First-principles data

We ran DFT (PBE) on ZnPtHf4 [C2/m] and found that its B0 is 129 GPa.